First-principles data

At the PBEsol level, C54 TiGe2(010) surface (thickness t = 4.3 Å) shows a WF of 4.66 eV. According to PBEsol, Ta2CAl(11-20) surface (space group R-3m, #166) (thickness t = 6.2 Å) has a WF of 3.83 eV. According to rev-vdW-DF2, the (100) surface of löllingite (FeAs2) (thickness t = 13.1 Å) (remark: doubtful) has a WF of 4.88 eV. At the LDA level, ordered Sn0.5Si1.5Ge3Pb(10-10) surface (space group P31m, #157) (thickness t = 12.4 Å) (remark: doubtful) shows a WF of 4.26 eV. According to optB88-vdW, the (001) surface of Mo (space group Im-3m) (9.5 Å film) has a WF of 4.09 eV. Measurements on it find a work function of 4.53 eV (bcc, single crystal, (001) face). At the PBEsol level, a film with its surfaces parallel to the (10-10) planes of NbTa2N3 (about 14 Å thick, orientation given in the ordered crystal's axes, with phosphorus in place of the outermost nitrogen) shows a WF of 4.94 eV. According to PBEsol, a sheet of LaTe3 has a WF of 5.46 eV. According to BLYP+D3, Sn incorporated on the Sb sublattice in a sheet of BiSbSeTe2 (substituted fraction x = 1/4) (remark: doubtful) has a WF of 4.56 eV. According to revPBE, NbTa2C3(10-10) surface (space group P-3m1, #164) (thickness t = 8.2 Å) has a WF of 3.82 eV. At the PBEsol level, the (001) surface of MnAl12 (space group Im-3) (7.4 Å film) shows a WF of 4.02 eV. According to PBEsol, the (11-20) surface of γ-MoC (space group P-6m2) (8.8 Å film) has a WF of 4.34 eV. Measurements on MoC (phase not stated) find a work function of 3.8 eV. At the PBE level, MnP-type PdGe(001) surface (space group Pnma, #62) (thickness t = 6.3 Å) shows a WF of 4.36 eV.